With r2SCAN, we obtain for CsSr2Pb3F11 (space group Cm) a net magnetic moment of 0.00 μB/atom.
With r2SCAN, we obtain for Ba2OTe (space group R-3m) a net magnetic moment of 0.00 μB/atom.
Calculations on Pb2CdF6 (space group C2/c) with r2SCAN yield a net magnetic moment of 0.00 μB/atom.
Calculations on Pt2ZrAl (space group P63/mmc) with r2SCAN yield a net magnetic moment of 0.00 μB/atom.
With r2SCAN, we obtain for Al2V2Re2O15 (space group R-3m) a net magnetic moment of 0.00 μB/atom.
With r2SCAN+rVV10, we obtain for TlInO2Cl2 (space group P2_1/m) a net magnetic moment of 0.00 μB/atom.
With r2SCAN+rVV10, we obtain for Th2PtGe2As (space group Imm2) a net magnetic moment of 0.00 μB/atom.
Calculations on CaSeO4 (space group I4_1/a) with r2SCAN+rVV10 yield a net magnetic moment of 0.00 μB/atom.
Calculations on Rb3TaS4 (space group P-42_1c) with r2SCAN+rVV10 yield a net magnetic moment of 0.00 μB/atom.
Calculations on CuAlS2 (space group Pmc2_1) with r2SCAN yield a net magnetic moment of 0.00 μB/atom.
With r2SCAN+rVV10, we obtain for GaSbO4 (space group P2_12_12) a net magnetic moment of 0.00 μB/atom.
Calculations on Ba2Pt2Zn (space group Immm) with PBE yield a net magnetic moment of 0.00 μB/atom.
Calculations on Cs2BaNb2O7 (space group C2/m) with r2SCAN yield a net magnetic moment of 0.00 μB/atom.
With r2SCAN+D4, we obtain for ZrNBr (space group Pmmn) a net magnetic moment of 0.00 μB/atom.
With r2SCAN+rVV10, we obtain for K2Si4O9 (space group P-3) a net magnetic moment of 0.00 μB/atom.
With r2SCAN, we obtain for ZnGa8As9 (space group I-4m2) a net magnetic moment of 0.00 μB/atom.